We ran r2SCAN+rVV10 on the band of the rock of CH3 bonded to Si (the highest in wavenumber of 3 such; 3 modes per cell) at the reacting site after the step O-H* + SiMe3Cl → O-SiMe3* + HCl on hydroxylated monoclinic HfO2(-111), with 2.3 terminal OH and 2.3 bridging OH per nm² (1.3 nm² cell) (remark: not checked against measurements; the product may have lower forms) and found that its surface-normal component of the infrared intensity per cell is 19 km/mol.

When Rh(CH2CHCH2)(CO)* → Rh(CO)* + CH2CHCH2* on Rh(111) is calculated with RPBE//rev-vdW-DF2 (remark: DFT didn't follow the whole path), the activation energy from the adsorbed reactant is 0.59 eV.

When h-HfRuP (r²SCAN geometry) is calculated with PBEsol, the ρλ along the a axis at constant λ is 33.1 ×10⁻¹⁶ Ω m², the (ρ₀λ)_c, constant mean free path is 7.69 ×10⁻¹⁶ Ω m² and the ρ0λ from the directionally averaged conductivity in the constant-mean-free-path approximation is 15.8 ×10⁻¹⁶ Ω m².

We ran optB88-vdW//rev-vdW-DF2 on CH2CHCHC* → CHCHCHC* + H* on the Si-terminated NbSi2(10-12) surface (remark: not checked against measurements) and found that its energy change of the surface reaction, each species adsorbed on its own is -0.42 eV.